DFT results

NbSSe [P$\bar{6}$m2, no. 187], [0001] axis strained by +3%, remaining dimensions unchanged; PBE+D3(BJ); energy difference ΔE with respect to the unstrained lattice 2.657 meV per atom; longitudinal stress in uniaxial tension (+) or compression (−) 1.538 GPa